K$_2$MoO$_2$S$_2$ [C2/c] by r2SCAN+rVV10 shifted to the HSE06 gap → refractive index at 589 nm nearly normal to the bc plane 1.98, RI at 589 nm (along b) 2.19, refractive index at 589 nm at 5° to the c axis 2.50
Rb$_2$ZrCl$_2$F$_4$ [C2/m] by r2SCAN shifted to the HSE06 gap → refractive index at 589 nm at 24° to the c axis 1.54, RI at 589 nm (along b) 1.56, principal refractive index at 589 nm (20° from a) 1.63
K$_2$LiBe$_2$F$_7$ [P$\bar{4}$2$_1$m] by r2SCAN shifted to the HSE06 gap → n(E ⊥ c) at 589 nm 1.34, refractive index for 589 nm light polarised parallel to the c-axis 1.35
Na$_2$CaOsCl$_8$ [P2/m] by r2SCAN+rVV10 shifted to the HSE06 gap → principal refractive index at 589 nm (41° from a) 1.88, RI at 589 nm (along b) 1.91, refractive index at 589 nm at 42° to the c axis 2.04
Eu$_2$B$_5$O$_9$Br [Pnn2] by r2SCAN shifted to the HSE06 gap → RI at 589 nm (along a) 1.73, RI at 589 nm (along b) 1.74, refractive index for 589 nm light polarised parallel to the c-axis 1.71
C$_{18}$H$_{16}$MnN$_5$O$_4$ [P$\bar{1}$] by r2SCAN+rVV10 shifted to the HSE06 gap → principal refractive index at 589 nm (58° from a) 1.71, real part of the refractive index at 589 nm with the electric field 34° off the b axis 1.90, refractive index at 589 nm at 42° to the c axis 2.09
MgZnO2 [R-3m] by r2SCAN shifted to the HSE06 gap → n(E ⊥ c) at 589 nm 1.87, refractive index for 589 nm light polarised parallel to the c-axis 2.15
SrFePuO5 [C2/c] by r2SCAN+U shifted to the HSE06 gap → RI at 589 nm (along b) 2.12, principal refractive index at 589 nm (5° from a) 2.14, principal refractive index at 589 nm (axis nearly normal to the ab plane) 2.22